DFT results

A neutral Hf-on-Co antisite in HfCoPtIn [R3m] (32-atom cell, from the pure elements) was studied in r²SCAN (remark: doubtful: it includes the strain energy of another functional's geometry), where its formation energy equals 2.2 eV. Within GGA-PBEsol, a neutral Sn vacancy (next to 2 Ge and 2 Si) in Sn3Ge4Si5 [Cm] (24-atom cell, from the pure elements) is found to have a formation energy of 1.4 eV. A neutral Hf antisite on the Ti site (next to 4 S and 2 Se) in a sheet of Hf3 S4 Se6 Ti2 (30 atoms per supercell, pure elements as reference) was studied in rev-vdW-DF2 (remark: doubtful: it includes the strain energy of another functional's geometry), where its formation energy equals -0.9 eV. Within MACE-MPA-0 (machine-learned potential), a neutral K vacancy (site 2 of 2) in I4 K2 Na1 Tl1 [No. 10] (32 atoms per supercell, pure elements as reference) is found to have a formation energy of 2.8 eV. Within r²SCAN, a neutral Sn antisite on the Fe site in Fe2 Mn1 Sn1 [No. 166] (32 atoms per supercell, pure elements as reference) (remark: doubtful: it includes the strain energy of another functional's geometry) is found to have a formation energy of 3.0 eV. Within MACE-MPA-0 (machine-learned potential), a neutral Hf-on-Nb antisite in TiHf2NbC4 [P2/m] (32-atom cell, from the pure elements) is found to have a formation energy of -0.6 eV. Within BEEF-vdW, a neutral N interstitial in ZrIrPt2 [P4/mmm] (32-atom cell, from the pure elements) (remark: doubtful: it includes the strain energy of another functional's geometry) is found to have a formation energy of 2.5 eV. Within PET-OMat-S (machine-learned potential), a neutral Zn vacancy (site 2 of 5) in MgZn5S3Te3 [P3m1] (36-atom cell, from the pure elements) is found to have a formation energy of 1.9 eV. Within DFT-LDA, a neutral Sb antisite on the In site (site 2 of 3) in Al1 As2 In3 Sb2 [No. 1] (32 atoms per supercell, pure elements as reference) (remark: doubtful: it includes the strain energy of another functional's geometry) is found to have a formation energy of 1.4 eV. Within DFT-LDA, a neutral Ta antisite on the Li site in Al1 Co1 Li1 Ta1 [No. 216] (32 atoms per supercell, pure elements as reference) (remark: doubtful: it includes the strain energy of another functional's geometry) is found to have a formation energy of 2.3 eV. A neutral As antisite on the In site (site 2 of 2) in As1 Ga1 In1 Sb1 [No. 1] (32 atoms per supercell, pure elements as reference) was studied in HSE (remark: doubtful: it includes the strain energy of another functional's geometry), where its formation energy equals 1.4 eV. A neutral Ni vacancy (14-fold site) in Co5 Ge4 Ni2 [No. 156] (33 atoms per supercell, pure elements as reference) was studied in GGA-PBEsol, where its formation energy equals 1.2 eV. A neutral Co vacancy (next to 6 Co, 2 Ru and 4 Ta) in Ta2Ru3Co3 [P4mm] (32-atom cell, from the pure elements) was studied in MACE-MPA-0 (machine-learned potential), where its formation energy equals 2.0 eV. Within r²SCAN+SOC, a neutral Se vacancy (next to 1 Ta and 2 Zr) in a sheet of Hf1 Se8 Ta2 Zr1 (36 atoms per supercell, pure elements as reference) (remark: doubtful: it includes the strain energy of another functional's geometry) is found to have a formation energy of 2.6 eV. Within GGA-PBEsol, a neutral Cu vacancy in Au1 Cu2 Hf3 Zn3 [No. 157] (27 atoms per supercell, pure elements as reference) is found to have a formation energy of 1.9 eV. Within r²SCAN+rVV10, a neutral O vacancy in Cs2 O3 Sn2 [No. 166] (28 atoms per supercell, pure elements as reference) is found to have a formation energy of 4.2 eV. A neutral Cu vacancy (12-fold site) in Ag7 Cu3 [No. 166] (40-atom supercell, Cu-rich conditions) was studied in GGA-PBEsol, where its formation energy equals 1.0 eV. Within r²SCAN, a neutral Mg vacancy in Mg1 Pd5 Te1 [No. 123] (28 atoms per supercell, pure elements as reference) is found to have a formation energy of 3.4 eV. Within MACE-MPA-0+D3(BJ) (machine-learned potential), a neutral Y vacancy (site 1 of 2) in Y3Sc4N7 [R-3m] (42-atom cell, from the pure elements) is found to have a formation energy of 7.6 eV. A neutral Al vacancy (site 4 of 4) in ScAlN2 [Pm] (32-atom cell, from the pure elements) was studied in GGA-PBEsol, where its formation energy equals 8.5 eV. Within optB88-vdW, a neutral Ag antisite on the vanadium site in Ag1 Cu2 Se4 V1 [No. 111] (32 atoms per supercell, pure elements as reference) (remark: doubtful: it includes the strain energy of another functional's geometry) is found to have a formation energy of 4.3 eV. Within HSE, a neutral Ag antisite on the Pd site in Ag1 Pd1 [No. 187] (36-atom supercell, Pd-rich conditions) (remark: doubtful: it includes the strain energy of another functional's geometry) is found to have a formation energy of 0.2 eV. Within GGA-PBEsol, a neutral Cd vacancy in cadmium silicon arsenide [No. 115] (32 atoms per supercell, pure elements as reference) is found to have a formation energy of 0.7 eV. Within GGA-PBEsol, a neutral Ca antisite on the In site (10-fold site) in Ca1 Cu4 In8 [No. 12] (26 atoms per supercell, pure elements as reference) is found to have a formation energy of -0.5 eV.